First-principles data

Within hybrid DFT (HSE06), Sr on Zr's site in monoclinic ZrO2 (space group P21/c) (charge -1, spin 1/2, about C1 symmetry, nucleus: Zr with 7 O at 1.98 to 2.34 Å, 2.11 Å from the atom with the most spin) (remark: this charge is never the stable one) is found to have a quadrupole coupling eQVzz/h of ⁹¹Zr of -42.6 MHz, a field-gradient asymmetry η of 0.04, a net spin on the atom (in its Voronoi cell) of -0.014 electrons, a net s spin on the atom (in its PAW sphere) of -0.003 electrons and a net d spin on the atom (in its PAW sphere) of -0.011 electrons.
W on Hf's site next to Y on Hf's site in HfZrO4 (space group Pc) (polar orthorhombic phase, Hf and Zr in alternate (001) planes, charge -1, spin 1, about C1 symmetry, nucleus: Zr with 7 O at 2.05 to 2.24 Å, 3.43 Å from the atom with the most spin) was studied in PBEsol on HSE06 geometries (remark: not checked against measurements), where its quadrupole coupling eQVzz/h of ⁹¹Zr equals -18.7 MHz.